First-principles data

r2SCAN+rVV10 gives CuCdAlTe3 [Cm] a distance to the next valence band of 0.20 eV. r2SCAN+rVV10 gives C12H13ClN2O [Pmn21] a distance to the next valence band of 0.00 eV.